ZnCoFe [I4mm, no. 107] | PET-OMat-S (machine-learned potential) | ΔE$_{f}$: 0.0 eV/atom
NbTaSbO$_{7}$F [Amm2, no. 38] | DFT-LDA | hole effective mass (harmonic mean over directions): 2.237 mₑ
AlGa$_{3}$Sb$_{4}$ [C222$_{1}$, no. 20] | HSE03 | calculated largest spacing between adjacent energy levels near the Fermi level: 0.883 eV | calculated energy separation between the highest filled and lowest empty states: 0.883 eV
TaRuSi [P21/m], (010) surface, 7.4 Å film | vdW-DF2 (remark: doubtful: it includes the strain energy of another functional's geometry) | E$_{surf}$: 2.1 J m⁻²